Simulation summary

the reaction CH3C(CH3)NH* → CH3C(CH3)N* + H* on Al-terminated Ni2Al3(10-11) by rev-vdW-DF2 (remark: the surface itself rearranges) => breaking N-H bond distance at the TS 1.47 Å, ν_imag of the transition state (magnitude, slab frozen) 1330 cm⁻¹, net Bader charge of the adsorbate at the transition state -2.18 e, ZPE correction to the forward barrier -0.20 eV
elementary step *NH → *H + *N on Rh(100) by rev-vdW-DF2 => breaking N-H bond distance at the TS 1.49 Å, ν_imag of the transition state (magnitude, slab frozen) 1168 cm⁻¹, net Bader charge of the adsorbate at the transition state -0.65 e, ZPE correction to the forward barrier -0.18 eV
reaction of adsorbed NH3 with adsorbed O to form adsorbed NH2 and adsorbed OH on the Al-terminated (100) facet of NiAl by rev-vdW-DF2 => breaking N-H bond distance at the TS 1.41 Å, hydrogen-oxygen distance in the activated complex (bond being formed) 1.16 Å, ν_imag of the transition state (magnitude, slab frozen) 651 cm⁻¹, net Bader charge of the adsorbate at the transition state -1.74 e, ZPE correction to the forward barrier -0.13 eV